Computed values

orthorhombic ZnSnPAs [No. 24] was studied in HISS, where its hole mass (harmonic mean over directions) equals 0.174 m_e.

Within r²SCAN, monoclinic AgInSe2O8 [No. 12] (remark: doubtful) is found to have a hole mass (harmonic mean over directions) of 3.971 m_e.